When AuAg₂Sn (P3m1, no. 156) is calculated with DFT (r2SCAN), the volume is 19.5 Å³ per atom.
When RbNaCa₂P₂ (P4mm, no. 99) is calculated with DFT-PBEsol (remark: without LO-TO splitting), the highest zone-center phonon is 263 cm⁻¹.
We ran DFT-PBEsol on V₆GeAs (Pm3̄, no. 200) and found that its density of states within about 0.2 eV of the Fermi level is 1.147 states/eV per atom, its shear modulus (Hill average) is 97.96 GPa, its Young's modulus (Hill average) is 253.8 GPa, its elastic constant C11 is 355.2 GPa, its elastic constant C12 is 132.9 GPa and its elastic constant C44 is 90.04 GPa.
We ran SCAN+rVV10 on Ba3PtAu2As3 (R32) and found that its density of states within about 0.2 eV of the Fermi level is 0.170 states/eV per atom.